Computed values

According to SevenNet-l3i5 (machine-learned potential), In_Zn (next to 2 Cu and 10 Zn) in CuZn₈ (space group No. 139) (substituted fraction x = 1/24) has an energy of substitution of 0.6 eV.